| Compound | Symmetry | Case | Theory | Result | measured |
|---|---|---|---|---|---|
| SnTiO$_{2}$Se | Pmm2 | at 10 GPa | PET-MAD-S 1.6 (machine-learned potential) | average volume per atom 15.0 Å³/atom | - |
| WMoS$_{4}$ | P$\bar{6}$m2 | - | DFT-LDA | calculated E$_{g}$ (direct) 1.495 eV | Mo0.5W0.5S2 (alloy, P63/mmc): smallest direct gap 1.86 eV (300 K, A exciton transition energy, exciton binding not added) |